BSE on r2SCAN gives melilite-type Na$_2$LiBe$_2$F$_7$ (element: F, site: F2) an energy of the first F K-edge peak below the conduction band minimum (BSE) of 1.2 eV and a F K-edge linear dichroism of 1.76 Mb.